Simulation summary

We ran r²SCAN on a (120) slab of orthorhombic Mn2Mg3LaO8 (space group Amm2) (remark: perhaps lowered by a distortion) and found that its surface energy is 0.24 J/m².
We ran r²SCAN on a (021) slab of orthorhombic GaPd4Si (space group Pmc2_1) and found that its surface energy is 1.56 J/m².
We ran r²SCAN on a (10-11) slab of 6H-Ru2NiBa3O9 (remark: may be polar) and found that its surface energy is 1.02 J/m².
When a (110) slab of cubic BeCo (space group Pm-3m) is calculated with r²SCAN, the surface energy is 2.66 J/m².